rev-vdW-DF2 gives the band of the symmetric N-H stretch of NH2 bonded to Hf (one mode per cell) at the reacting site before the step N-Hf(NH2)(NMe2)2* + NH3 → N-Hf(NH2)2(NMe2)* + HNMe2 (earlier: Hf(NMe2)4 binds at N-H and loses NMe2 as HNMe2, then NH3 replaces the grafted group's NMe2 with NH2, releasing HNMe2) on β-phase Si3N4 (0001) surface with areal densities of 6.0 NH2/nm² and 6.0 NH/nm² (1.5 nm² surface cell) (remark: not checked against measurements) an infrared intensity per cell for polarization perpendicular to the surface of 1.4 km/mol. rev-vdW-DF2 gives the band of the bend of OH bonded to Si (mixed with the Si-O stretch of OH bonded to Si; motion of the slab's own bonds; 2 modes per cell) at the reacting site before the step O-H* + SiMe2(NMe2)2 → O-SiMe(NMe2)2* + CH4 on alpha-cristobalite SiO2 (101) surface carrying 4.9 × 10¹⁴ single silanols/cm² (1.6 nm² surface cell) (remark: not checked against measurements) an infrared intensity per cell for polarization perpendicular to the surface of 27 km/mol. r²SCAN+rVV10 predicts that the band of the bend of OH bonded to two Hf (the 2nd highest in wavenumber of 3 such; 3 modes per cell) at the reacting site before the step O-H* + MoO2Cl2 → O-MoO2Cl* + HCl on hydroxylated monoclinic HfO2(001), with 7.6 bridging OH per nm² (1.1 nm² cell) (remark: not checked against measurements) has an infrared intensity per cell for polarization perpendicular to the surface of 43 km/mol. PBEsol predicts that the band of the symmetric Ge-H stretch of GeH3 bonded to Si (2 modes per cell) at the reacting site after the step Ge2H6(g) → GeH3* + GeH3* (at an adatom and the nearest rest atom (bare Si and bare Si)) on clean Si(111)-2×2 with adatoms (1.5 nm² surface cell) (remark: not checked against measurements; the product may have lower forms) has an infrared intensity per cell for polarization perpendicular to the surface of 71 km/mol. PBEsol gives the band of the Ga-O stretch of OH bonded to Ga (the higher in wavenumber of 2 such; one mode per cell) at the reacting site before the step O-ZrCl3* + H2O → O-ZrCl2(OH)* + HCl (earlier: ZrCl4 binds at O-H and loses Cl as HCl) on amorphous InGaZnO4 surface with 6.9 OH groups per nm² (1.2 nm² surface cell) (remark: not checked against measurements; one small patch, and a learned potential made the glass; other bonds also changed, which the equation doesn't show) an infrared intensity per cell for polarization perpendicular to the surface of 2.2 km/mol. PBEsol gives the band of the Hf-N stretch of N bonded to two C and Hf (mixed with the rock of CH3 bonded to N; one mode per cell) at the reacting site after the step Hf(NMe2)4 → Hf(NMe2)3* + NMe2* on pristine GaN(10-10) (1.0 nm² surface cell) (remark: not checked against measurements; the product may have lower forms) an infrared intensity per cell for polarization perpendicular to the surface of 16 km/mol. PBEsol predicts that the band of the Al-O stretch of O bonded to three Al and Hf (mixed with the motion of the slab's own bonds; antisymmetric Al-O stretch of O bonded to two Al and Hf; one mode per cell) at the reacting site before the step HfCl3* → HfCl2* + Cl* (earlier: HfCl4 dissociates at its bond to Cl) on Al2O3(0001) (α phase, bare surface) (1.4 nm² surface cell) (remark: not checked against measurements; other bonds also changed, which the equation doesn't show; less sure, as it couples to atoms that were held; rough, from few k-points) has an IR intensity per cell summed over both in-plane directions of 470 km/mol.